DFT results

Within r2SCAN+rVV10, InSe₄Te₈Zn₁₁ (space group P1, triclinic) (no spin) is found to have a density of 5.61 g/cm³ and an atomization energy per atom of 2.72 eV per atom.

La₃NaS₃Si (space group I4₁32, cubic) was studied in r2SCAN, where its density equals 4.31 g/cm³, its signed distance to the hull of all other phases (positive above) equals 43 meV per atom and its atomization energy per atom equals 5.16 eV per atom.

Within r2SCAN, AuFe (space group P4/nmm, tetragonal) is found to have a density of 14.07 g/cm³, a signed distance to the hull of all other phases (positive above) of 49 meV per atom, an atomization energy per atom of 3.98 eV per atom and a DOS at the Fermi level of 0.69 per eV per atom.

YPd (space group Pnma) was studied in r2SCAN, where its density equals 7.27 g/cm³, its signed distance to the hull of all other phases (positive above) equals -62 meV per atom, its atomization energy per atom equals 5.03 eV per atom and its DOS at the Fermi level equals 0.64 per eV per atom.

CsGe₂Ir₁₂Sc₄Zn₂ (space group I4/mmm, tetragonal) was studied in r2SCAN, where its density equals 13.21 g/cm³, its signed distance to the hull of all other phases (positive above) equals 87 meV per atom, its atomization energy per atom equals 5.93 eV per atom and its DOS at the Fermi level equals 0.52 per eV per atom.

Ca2MgFe(CO3)4 (space group P-1) was studied in r2SCAN+U, where its density equals 3.08 g/cm³ and its signed distance to the hull of all other phases (positive above) equals 1 meV per atom.

InTa₃ (space group Pm-3n, cubic) was studied in r2SCAN, where its density equals 14.69 g/cm³, its signed distance to the hull of all other phases (positive above) equals 82 meV per atom, its atomization energy per atom equals 6.49 eV per atom and its DOS at the Fermi level equals 1.60 per eV per atom.

As measured, Gd3Co (Pnma) has a density of 8.29 g/cm³ (Fe3C type, single crystal, X-ray density, single-crystal X-ray diffraction). Within r2SCAN, Gd3Co (space group Pnma) is found to have a density of 8.24 g/cm³, a signed distance to the hull of all other phases (positive above) of 26 meV per atom, an atomization energy per atom of 4.21 eV per atom and a DOS at the Fermi level of 0.72 per eV per atom.

Within HSEsol, GaMg₁₅NaTe₃₂Zn₁₅ (space group P1, triclinic) is found to have a density of 4.68 g/cm³.

Within r2SCAN, AsN₄Pa₃ (space group Cmcm, orthorhombic) is found to have a density of 10.16 g/cm³, a signed distance to the hull of all other phases (positive above) of -69 meV per atom and an atomization energy per atom of 7.05 eV per atom.

B₆MoTi₂ (space group P6/mmm, hexagonal) was studied in r2SCAN, where its density equals 5.55 g/cm³, its signed distance to the hull of all other phases (positive above) equals 32 meV per atom, its atomization energy per atom equals 6.64 eV per atom and its DOS at the Fermi level equals 0.30 per eV per atom.

As₂₆Ga₂₇N (space group P1, triclinic) was studied in r2SCAN, where its density equals 5.33 g/cm³, its signed distance to the hull of all other phases (positive above) equals 28 meV per atom and its atomization energy per atom equals 3.32 eV per atom.

When HO3P (amorphous) is measured, the density is 2.176 g/cm³ (195 K, gas volumetry). Within r2SCAN+U+rVV10, HO₃P (space group P2₁, monoclinic) is found to have a density of 2.48 g/cm³ and a signed distance to the hull of all other phases (positive above) of 12 meV per atom.

B₂FeNiW₂ (space group Pmn2₁, orthorhombic) was studied in r2SCAN, where its density equals 13.52 g/cm³, its signed distance to the hull of all other phases (positive above) equals 57 meV per atom, its atomization energy per atom equals 6.60 eV per atom and its DOS at the Fermi level equals 0.35 per eV per atom.

Ca₇O₈Zn (space group P4/mmm, tetragonal) was studied in HSEsol, where its density equals 3.80 g/cm³ and its signed distance to the hull of all other phases (positive above) equals 47 meV per atom.

Within r2SCAN, CuS₆ScTi₂ (space group P1, triclinic) is found to have a density of 3.37 g/cm³, a signed distance to the hull of all other phases (positive above) of 32 meV per atom and an atomization energy per atom of 4.99 eV per atom.

When KVO3 (Pbcm) is measured, the density is 2.848 g/cm³ (orthorhombic, calculated from measured cell, X-ray density). KVO3 (space group Pbcm) was studied in r2SCAN, where its density equals 2.93 g/cm³, its signed distance to the hull of all other phases (positive above) equals -19 meV per atom and its atomization energy per atom equals 5.35 eV per atom.

Within r2SCAN, Ba₂HfO₃RuSi (space group P4/nmm, tetragonal) is found to have a density of 7.29 g/cm³, a signed distance to the hull of all other phases (positive above) of 100 meV per atom, an atomization energy per atom of 6.16 eV per atom and a DOS at the Fermi level of 0.22 per eV per atom.

FKO₃W (space group P2₁/m, monoclinic) was studied in r2SCAN, where its density equals 5.02 g/cm³, its signed distance to the hull of all other phases (positive above) equals 13 meV per atom and its atomization energy per atom equals 5.59 eV per atom.

Within r2SCAN, Hf₂O₆Zr (space group P2₁/c, monoclinic) is found to have a density of 8.64 g/cm³, a signed distance to the hull of all other phases (positive above) of 0 meV per atom and an atomization energy per atom of 7.72 eV per atom.

Ac₂CaTe₆Zr (space group P2₁/c, monoclinic) was studied in r2SCAN+rVV10, where its density equals 6.46 g/cm³, its signed distance to the hull of all other phases (positive above) equals 37 meV per atom and its atomization energy per atom equals 4.72 eV per atom.

Within r2SCAN, In₂Mg₃O₁₂Si₃ (space group Ia-3d, cubic) is found to have a density of 4.51 g/cm³, a signed distance to the hull of all other phases (positive above) of 109 meV per atom and an atomization energy per atom of 5.56 eV per atom.

Within r2SCAN, Ti2Ge3As (space group Amm2) is found to have a density of 6.54 g/cm³, a signed distance to the hull of all other phases (positive above) of 195 meV per atom, an atomization energy per atom of 4.35 eV per atom and a DOS at the Fermi level of 0.63 per eV per atom.

Within r2SCAN+rVV10, ordered Sn₀.₅Ge₀.₅F₂ (space group Cmce, orthorhombic) is found to have a density of 4.57 g/cm³ and an atomization energy per atom of 4.18 eV per atom.

Within r2SCAN, Co3Pt4Si (space group Cmmm) is found to have a density of 14.75 g/cm³, a signed distance to the hull of all other phases (positive above) of 86 meV per atom, an atomization energy per atom of 5.48 eV per atom and a DOS at the Fermi level of 0.54 per eV per atom.

Ca2GaSbO6 (space group R3) was studied in r2SCAN+rVV10, where its density equals 4.92 g/cm³, its signed distance to the hull of all other phases (positive above) equals 34 meV per atom and its atomization energy per atom equals 5.26 eV per atom.

Within r2SCAN+rVV10, Ge₂Ir₃Pt₇ (space group P3m1, trigonal) is found to have a density of 19.49 g/cm³, a signed distance to the hull of all other phases (positive above) of 181 meV per atom, an atomization energy per atom of 6.12 eV per atom and a DOS at the Fermi level of 0.99 per eV per atom.

Within r2SCAN+rVV10, LiNdSe2 (space group R-3m) is found to have a density of 5.24 g/cm³ and a signed distance to the hull of all other phases (positive above) of 9 meV per atom.

Within r2SCAN+rVV10, HfN₅Sc₅ (space group C2/m, monoclinic) is found to have a density of 5.74 g/cm³, a signed distance to the hull of all other phases (positive above) of 28 meV per atom, an atomization energy per atom of 6.74 eV per atom and a DOS at the Fermi level of 0.28 per eV per atom.

Hf6O11F2 (space group P-1) was studied in r2SCAN, where its density equals 9.79 g/cm³, its signed distance to the hull of all other phases (positive above) equals 50 meV per atom and its atomization energy per atom equals 7.53 eV per atom.

BGe₇HfIn₇O₂₈ (space group P1, triclinic) was studied in r2SCAN, where its density equals 5.86 g/cm³, its signed distance to the hull of all other phases (positive above) equals 51 meV per atom and its atomization energy per atom equals 5.04 eV per atom.

Within r2SCAN, CoRh₂Ti (space group P4/mmm, tetragonal) is found to have a density of 9.59 g/cm³, a signed distance to the hull of all other phases (positive above) of 49 meV per atom, an atomization energy per atom of 5.61 eV per atom and a DOS at the Fermi level of 0.57 per eV per atom.